Relaxed structures from a DFT study of interstitial Ga at the 90° Shockley partial in Si (Fd-3m)

They can include metastable forms and reference structures, such as a clean host or a free molecule. Learned potentials proposed many of the starting structures, and made any amorphous part.

The defect in the dipole's cell (GaSi576, charge -1), relaxed in r2SCAN:
577
Lattice="18.8602 -18.9094 0.0129 21.0645 18.9094 -0.0214 0 0 15.3992" pbc="T T T"
Si 19.639 -16.149 0.012
Si 21.826 -15.346 0.017
Si 15.058 -13.009 0.009
Si 21.736 -12.988 0.014
Si 17.281 -12.211 0.014
Si 23.92 -12.157 0.015
Si 10.538 -9.864 0.023
Si 17.256 -9.845 0.013
Si 23.899 -9.816 0.014
Si 19.482 -9.057 0.015
Si 19.516 -6.697 0.018
Si 26.132 -6.694 0.01
Si 8.26 -5.884 0.011
Si 15.068 -5.901 0.009
Si 21.743 -5.904 0.017
Si 28.344 -5.933 0.031
Si 15.167 -3.535 0.01
Si 21.849 -3.548 0.021
Si 3.687 -2.755 0.017
Si 17.441 -2.761 0.013
Si 24.078 -2.75 0.019
Si 17.732 -0.412 0.02
Si 24.307 -0.398 0.032
Si 1.1 0.4 0.024
Si 19.968 0.395 0.008
Si 20.25 2.745 0.016
Si 26.961 2.719 0.016
Si 7.337 2.793 0.002
Si 13.738 2.892 0.021
Si 22.497 3.544 0.019
Si 15.948 3.599 0.013
Si 16.014 5.933 0.012
Si 22.612 5.902 0.012
Si 29.334 5.862 0.05
Si 18.224 6.705 0.007
Si 24.856 6.683 0.016
Si 31.587 6.651 0.01
Si 18.251 9.05 0.003
Si 24.89 9.049 0.007
Si 11.642 9.066 -0.008
Si 13.852 9.817 0.022
Si 20.458 9.844 -0.001
Si 27.125 9.833 0.016
Si 13.835 12.148 0.05
Si 20.429 12.198 -0.007
Si 27.103 12.207 0
Si 16.033 12.922 -0.015
Si 22.636 12.995 -0.008
Si 22.545 15.353 -0.014
Si 28.399 -3.592 0.051
Si 3.36 -0.395 0.078
Si 7.63 0.43 0.07
Si 29.269 3.475 0.058
Si 30.61 -2.875 0.158
Si 13.342 0.61 0.268
Si 31.042 -0.614 0.621
Si 11.131 0.616 1.26
Si 33.287 -0.596 1.588
Si 11.72 -3.428 1.809
Si 10.573 2.868 1.764
Si 16.31 -16.15 1.924
Si 18.514 -15.348 1.935
Si 18.417 -12.992 1.936
Si 25.022 -12.956 1.925
Si 13.885 -12.267 1.934
Si 20.624 -12.199 1.937
Si 13.887 -9.872 1.929
Si 20.594 -9.844 1.937
Si 27.186 -9.816 1.912
Si 16.127 -9.07 1.941
Si 29.405 -9.095 1.93
Si 9.425 -9.037 1.949
Si 22.802 -9.042 1.94
Si 29.406 -6.776 1.939
Si 16.163 -6.693 1.945
Si 22.833 -6.692 1.941
Si 9.434 -6.635 1.934
Si 18.41 -5.913 1.944
Si 25.047 -5.908 1.935
Si 11.687 -5.827 1.872
Si 25.134 -3.557 1.942
Si 4.839 -3.532 1.946
Si 33.741 -2.881 1.896
Si 20.763 -2.755 1.945
Si 14.056 -2.705 1.914
Si 27.551 -0.421 1.929
Si 23.226 0.405 1.942
Si 37.726 0.402 1.893
Si 16.96 2.747 1.942
Si 23.586 2.75 1.948
Si 4.075 2.763 1.932
Si 32.707 3.368 1.918
Si 19.184 3.542 1.942
Si 6.225 3.611 1.906
Si 12.707 3.729 1.926
Si 32.707 5.789 1.917
Si 19.294 5.897 1.934
Si 25.97 5.888 1.944
Si 12.732 6.036 1.933
Si 14.949 6.73 1.936
Si 21.517 6.696 1.935
Si 8.34 6.771 1.866
Si 14.957 9.056 1.942
Si 21.556 9.054 1.928
Si 17.157 9.837 1.929
Si 23.78 9.849 1.929
Si 17.127 12.177 1.922
Si 23.759 12.213 1.921
Si 19.316 12.984 1.915
Si 25.982 13.012 1.926
Si 19.222 15.335 1.902
Si 21.405 16.143 1.907
Si 21.095 18.502 1.913
Si 31.605 -6.026 2.016
Si 18.514 -3.55 1.951
Si 27.347 -2.782 1.967
Si 7.063 -2.704 1.956
Si 14.523 -0.376 2.014
Si 20.985 -0.399 1.957
Si 4.487 0.417 1.997
Si 16.74 0.394 1.968
Si 30.348 2.626 2.011
Si 25.874 3.517 1.953
Si 28.231 6.658 1.978
Si 28.255 9.048 1.95
Si 31.583 -3.705 2.08
Si 6.798 -0.337 2.107
Si 29.767 0.31 2.324
Si 11.234 -0.343 3.467
Si 34.251 0.329 3.608
Si 36.569 -0.419 3.748
Si 9.465 3.687 3.699
Si 26.088 -9.067 3.845
Si 12.772 -9.04 3.848
Si 12.79 -6.639 3.828
Si 34.818 -3.606 3.847
Si 10.662 -2.65 3.757
Si 1.11 0.406 3.835
Si 26.491 0.367 3.833
Si 33.974 2.694 3.811
Si 13.679 2.781 3.833
Si 36.2 3.523 3.824
Si 9.447 6.011 3.768
Si 18.241 9.029 3.849
Si 20.419 12.191 3.84
Si 16.024 12.957 3.845
Si 22.624 12.987 3.842
Si 22.527 15.343 3.832
Si 18.112 16.144 3.818
Si 19.641 -16.146 3.861
Si 21.828 -15.341 3.867
Si 15.057 -13.019 3.855
Si 21.73 -12.991 3.863
Si 17.281 -12.22 3.86
Si 23.922 -12.193 3.86
Si 10.543 -9.878 3.864
Si 17.258 -9.854 3.861
Si 23.888 -9.85 3.861
Si 19.483 -9.064 3.862
Si 19.519 -6.704 3.864
Si 26.092 -6.74 3.858
Si 28.308 -6.037 3.858
Si 15.051 -5.877 3.869
Si 21.743 -5.907 3.865
Si 8.324 -5.801 3.867
Si 28.324 -3.729 3.87
Si 21.845 -3.551 3.867
Si 15.124 -3.5 3.877
Si 8.315 -3.388 3.856
Si 3.661 -2.762 3.859
Si 24.07 -2.759 3.866
Si 17.415 -2.75 3.878
Si 3.341 -0.402 3.864
Si 17.691 -0.398 3.942
Si 24.27 -0.403 3.862
Si 13.429 0.423 3.909
Si 19.947 0.397 3.906
Si 20.252 2.746 3.871
Si 26.967 2.7 3.893
Si 7.293 2.895 3.858
Si 15.897 3.543 3.862
Si 22.498 3.548 3.868
Si 29.346 5.819 3.914
Si 15.993 5.892 3.858
Si 22.618 5.91 3.861
Si 31.602 6.625 3.855
Si 18.206 6.68 3.857
Si 24.862 6.698 3.861
Si 11.641 6.772 3.856
Si 11.64 9.091 3.861
Si 24.906 9.071 3.853
Si 13.862 9.802 3.875
Si 20.447 9.835 3.851
Si 27.144 9.876 3.863
Si 13.852 12.122 3.899
Si 27.146 12.263 3.85
Si 30.461 -2.873 4.005
Si 29.311 3.416 3.967
Si 7.711 0.607 4.121
Si 29.88 -0.625 4.524
Si 9.91 0.61 5.127
Si 27.682 -0.612 5.572
Si 33.44 -0.431 5.649
Si 10.442 2.854 5.631
Si 11.711 -3.439 5.743
Si 37.696 0.389 5.677
Si 8.354 6.751 5.718
Si 19.225 15.343 5.745
Si 21.106 18.51 5.726
Si 16.293 -16.161 5.776
Si 18.501 -15.361 5.786
Si 18.407 -13.001 5.789
Si 25.02 -12.941 5.799
Si 13.936 -12.215 5.783
Si 20.617 -12.21 5.79
Si 20.584 -9.854 5.79
Si 13.912 -9.839 5.772
Si 27.193 -9.825 5.765
Si 9.429 -9.053 5.793
Si 16.147 -9.054 5.785
Si 22.792 -9.06 5.786
Si 29.4 -9.064 5.796
Si 9.435 -6.651 5.788
Si 16.179 -6.686 5.783
Si 22.816 -6.714 5.791
Si 29.4 -6.743 5.803
Si 31.61 -6.014 5.825
Si 18.423 -5.91 5.789
Si 25.027 -5.942 5.786
Si 11.681 -5.837 5.767
Si 18.53 -3.552 5.791
Si 25.087 -3.607 5.795
Si 4.823 -3.545 5.776
Si 27.298 -2.898 5.782
Si 20.778 -2.754 5.795
Si 33.71 -2.797 5.754
Si 7.033 -2.706 5.77
Si 14.017 -2.7 5.827
Si 21.04 -0.403 5.808
Si 4.331 0.412 5.81
Si 23.27 0.405 5.799
Si 16.943 2.743 5.795
Si 4.077 2.775 5.779
Si 23.585 2.754 5.794
Si 19.176 3.534 5.792
Si 25.859 3.531 5.794
Si 32.853 3.496 5.779
Si 6.233 3.633 5.801
Si 12.654 3.584 5.76
Si 12.699 5.929 5.768
Si 19.29 5.892 5.783
Si 25.965 5.897 5.788
Si 32.779 5.872 5.775
Si 14.918 6.677 5.782
Si 21.515 6.689 5.784
Si 28.224 6.666 5.809
Si 14.946 9.011 5.787
Si 21.554 9.048 5.775
Si 28.255 9.052 5.787
Si 17.147 9.812 5.77
Si 23.777 9.841 5.776
Si 17.127 12.156 5.756
Si 23.753 12.204 5.765
Si 19.312 12.985 5.76
Si 25.972 13.003 5.769
Si 21.411 16.148 5.754
Si 31.586 -3.691 5.863
Si 6.535 -0.372 5.877
Si 16.575 0.402 5.868
Si 30.625 2.677 5.875
Si 14.256 -0.338 5.96
Si 31.261 0.369 6.093
Si 9.814 -0.373 7.311
Si 10.41 -2.682 7.599
Si 36.737 -0.416 7.639
Si 26.723 0.338 7.57
Si 34.522 0.355 7.561
Si 9.46 3.678 7.591
Si 9.437 6.001 7.646
Si 19.638 -16.148 7.712
Si 21.826 -15.346 7.717
Si 15.066 -13.006 7.715
Si 21.735 -12.988 7.715
Si 17.287 -12.208 7.717
Si 23.92 -12.158 7.715
Si 10.548 -9.874 7.72
Si 17.259 -9.842 7.716
Si 23.898 -9.816 7.714
Si 12.784 -9.059 7.701
Si 19.485 -9.055 7.717
Si 26.106 -9.034 7.692
Si 12.815 -6.673 7.679
Si 19.52 -6.694 7.72
Si 26.131 -6.694 7.71
Si 8.261 -5.883 7.71
Si 15.071 -5.901 7.712
Si 21.747 -5.902 7.719
Si 28.346 -5.931 7.727
Si 28.397 -3.587 7.735
Si 34.825 -3.636 7.652
Si 8.188 -3.51 7.698
Si 15.17 -3.534 7.713
Si 21.854 -3.543 7.724
Si 3.687 -2.752 7.713
Si 17.445 -2.76 7.718
Si 24.087 -2.751 7.719
Si 17.74 -0.411 7.731
Si 24.42 -0.405 7.661
Si 1.108 0.402 7.702
Si 19.983 0.393 7.726
Si 20.252 2.743 7.718
Si 27.008 2.697 7.678
Si 34.011 2.69 7.708
Si 7.336 2.793 7.702
Si 13.736 2.892 7.723
Si 29.324 3.432 7.738
Si 22.499 3.542 7.72
Si 36.22 3.536 7.699
Si 15.945 3.6 7.716
Si 29.356 5.83 7.717
Si 16.012 5.933 7.713
Si 22.613 5.901 7.712
Si 31.609 6.631 7.706
Si 11.641 6.744 7.688
Si 18.222 6.704 7.705
Si 24.856 6.683 7.713
Si 18.25 9.048 7.697
Si 24.89 9.05 7.704
Si 11.64 9.068 7.697
Si 13.859 9.793 7.707
Si 20.457 9.845 7.696
Si 27.124 9.838 7.71
Si 13.849 12.115 7.718
Si 20.429 12.199 7.684
Si 27.102 12.211 7.697
Si 16.03 12.935 7.671
Si 22.635 12.997 7.689
Si 22.546 15.354 7.68
Si 18.121 16.128 7.668
Si 30.618 -2.869 7.822
Si 3.365 -0.393 7.766
Si 7.63 0.43 7.77
Si 13.339 0.61 7.972
Si 31.168 -0.611 8.244
Si 11.128 0.617 8.961
Si 33.357 -0.611 9.338
Si 11.72 -3.427 9.509
Si 10.571 2.868 9.464
Si 16.316 -16.151 9.642
Si 18.516 -15.348 9.64
Si 18.418 -12.991 9.641
Si 25.021 -12.955 9.627
Si 13.895 -12.262 9.642
Si 20.625 -12.197 9.639
Si 13.893 -9.869 9.634
Si 20.598 -9.841 9.639
Si 27.184 -9.815 9.614
Si 16.132 -9.065 9.644
Si 29.399 -9.085 9.635
Si 9.43 -9.044 9.644
Si 22.806 -9.038 9.641
Si 29.397 -6.763 9.647
Si 16.17 -6.689 9.647
Si 22.839 -6.688 9.642
Si 9.436 -6.639 9.631
Si 18.418 -5.908 9.647
Si 25.054 -5.902 9.637
Si 11.687 -5.827 9.572
Si 25.151 -3.551 9.645
Si 4.837 -3.532 9.644
Si 33.775 -2.904 9.597
Si 14.056 -2.705 9.615
Si 21.066 -0.4 9.647
Si 27.577 -0.429 9.597
Si 23.349 0.389 9.62
Si 37.769 0.407 9.562
Si 23.612 2.743 9.632
Si 4.073 2.764 9.632
Si 16.96 2.75 9.644
Si 32.723 3.363 9.631
Si 19.185 3.543 9.642
Si 25.897 3.499 9.624
Si 6.223 3.611 9.607
Si 12.705 3.729 9.627
Si 32.725 5.782 9.628
Si 19.294 5.898 9.633
Si 25.982 5.875 9.627
Si 12.731 6.037 9.634
Si 14.947 6.732 9.638
Si 21.518 6.696 9.634
Si 28.24 6.651 9.647
Si 8.338 6.772 9.567
Si 28.26 9.043 9.63
Si 14.956 9.058 9.642
Si 21.555 9.056 9.626
Si 17.158 9.833 9.62
Si 23.779 9.848 9.626
Si 17.131 12.171 9.604
Si 23.757 12.213 9.619
Si 19.321 12.976 9.608
Si 25.98 13.012 9.624
Si 19.233 15.323 9.589
Si 21.412 16.142 9.6
Si 21.123 18.504 9.594
Si 31.619 -6.084 9.673
Si 31.637 -3.784 9.697
Si 18.526 -3.544 9.654
Si 20.781 -2.751 9.651
Si 27.368 -2.78 9.662
Si 7.061 -2.704 9.655
Si 14.523 -0.376 9.715
Si 4.483 0.417 9.695
Si 16.739 0.397 9.671
Si 30.372 2.645 9.719
Si 6.795 -0.337 9.805
Si 29.764 0.339 9.795
Si 11.23 -0.344 11.167
Si 34.435 0.299 11.298
Si 36.694 -0.443 11.438
Si 9.463 3.687 11.399
Si 26.094 -9.051 11.547
Si 12.773 -9.036 11.548
Si 12.792 -6.637 11.527
Si 34.858 -3.648 11.532
Si 10.659 -2.651 11.456
Si 1.111 0.406 11.535
Si 33.924 2.633 11.548
Si 13.679 2.781 11.532
Si 36.17 3.514 11.53
Si 9.447 6.011 11.468
Si 18.239 9.033 11.547
Si 24.908 9.063 11.547
Si 20.419 12.189 11.54
Si 27.146 12.255 11.545
Si 16.04 12.928 11.536
Si 22.624 12.986 11.542
Si 22.526 15.342 11.532
Si 18.149 16.117 11.517
Si 19.644 -16.145 11.564
Si 21.83 -15.339 11.568
Si 15.057 -13.024 11.563
Si 21.734 -12.987 11.564
Si 17.278 -12.217 11.564
Si 23.926 -12.185 11.561
Si 10.547 -9.877 11.565
Si 17.263 -9.851 11.563
Si 23.895 -9.84 11.562
Si 19.488 -9.058 11.564
Si 19.529 -6.698 11.565
Si 26.108 -6.718 11.563
Si 28.315 -5.98 11.571
Si 15.053 -5.874 11.568
Si 21.755 -5.896 11.567
Si 8.323 -5.805 11.564
Si 28.37 -3.656 11.586
Si 15.127 -3.497 11.576
Si 21.871 -3.541 11.571
Si 8.312 -3.39 11.554
Si 30.585 -2.997 11.625
Si 3.66 -2.764 11.559
Si 17.42 -2.747 11.576
Si 24.105 -2.743 11.575
Si 3.341 -0.403 11.565
Si 17.713 -0.398 11.63
Si 24.377 -0.393 11.581
Si 13.425 0.423 11.606
Si 19.981 0.394 11.585
Si 26.63 0.383 11.58
Si 20.264 2.746 11.563
Si 26.973 2.728 11.583
Si 7.291 2.895 11.558
Si 15.896 3.549 11.563
Si 22.513 3.541 11.556
Si 29.277 3.479 11.633
Si 15.991 5.9 11.562
Si 22.624 5.904 11.554
Si 29.345 5.856 11.593
Si 31.608 6.63 11.559
Si 18.206 6.683 11.556
Si 24.87 6.687 11.551
Si 11.64 6.775 11.555
Si 11.638 9.095 11.561
Si 13.861 9.809 11.576
Si 20.447 9.834 11.55
Si 27.147 9.864 11.554
Si 13.853 12.13 11.597
Si 30.489 -0.716 11.711
Si 7.705 0.605 11.822
Si 31.983 0.78 12.434
Si 9.906 0.609 12.827
Si 33.62 -0.542 13.347
Si 10.441 2.853 13.331
Si 11.71 -3.438 13.441
Si 33.766 -2.873 13.445
Si 37.723 0.392 13.398
Si 8.354 6.754 13.418
Si 21.122 18.511 13.441
Si 16.29 -16.159 13.468
Si 18.499 -15.359 13.486
Si 18.41 -12.999 13.488
Si 25.021 -12.94 13.498
Si 13.917 -12.224 13.482
Si 20.62 -12.203 13.49
Si 13.906 -9.846 13.47
Si 20.593 -9.844 13.49
Si 27.195 -9.822 13.464
Si 9.426 -9.051 13.49
Si 16.142 -9.056 13.483
Si 29.4 -9.056 13.494
Si 22.803 -9.043 13.486
Si 16.179 -6.688 13.482
Si 22.837 -6.691 13.492
Si 29.402 -6.732 13.503
Si 9.433 -6.649 13.486
Si 31.614 -6.005 13.535
Si 18.423 -5.909 13.487
Si 25.051 -5.899 13.49
Si 11.68 -5.836 13.465
Si 18.533 -3.551 13.487
Si 25.157 -3.551 13.501
Si 4.822 -3.55 13.476
Si 20.782 -2.752 13.49
Si 27.377 -2.78 13.513
Si 7.031 -2.708 13.47
Si 14.016 -2.699 13.523
Si 21.053 -0.401 13.497
Si 27.683 -0.444 13.524
Si 4.324 0.411 13.516
Si 23.287 0.405 13.491
Si 16.948 2.744 13.49
Si 30.459 2.685 13.543
Si 4.077 2.775 13.481
Si 23.586 2.754 13.493
Si 19.182 3.535 13.485
Si 25.856 3.535 13.496
Si 32.757 3.464 13.48
Si 6.233 3.634 13.501
Si 12.654 3.584 13.458
Si 12.7 5.929 13.465
Si 19.292 5.894 13.481
Si 25.965 5.9 13.487
Si 32.754 5.862 13.496
Si 14.915 6.689 13.486
Si 21.52 6.686 13.479
Si 28.223 6.67 13.511
Si 14.94 9.027 13.497
Si 21.556 9.046 13.474
Si 28.252 9.052 13.487
Si 17.148 9.809 13.473
Si 23.78 9.835 13.473
Si 17.13 12.149 13.462
Si 23.753 12.2 13.465
Si 19.315 12.977 13.466
Si 25.973 12.996 13.468
Si 19.233 15.331 13.458
Si 21.415 16.146 13.46
Si 31.612 -3.684 13.591
Si 6.53 -0.373 13.58
Si 16.581 0.402 13.554
Si 14.259 -0.337 13.652
Ga 29.945 0.307 13.998
Si 9.814 -0.374 15.011
Si 10.41 -2.682 15.298
Si 36.733 -0.415 15.35
Si 34.523 0.37 15.275
Si 9.461 3.678 15.29
Si 9.439 6.001 15.344
Si 12.778 -9.059 15.397
Si 26.106 -9.033 15.39
Si 12.813 -6.673 15.377
Si 34.832 -3.656 15.379
Si 8.187 -3.51 15.398
Si 26.55 0.376 15.387
Si 33.978 2.691 15.387
Si 36.198 3.534 15.383
Si 11.643 6.743 15.385
Si 18.119 16.13 15.376
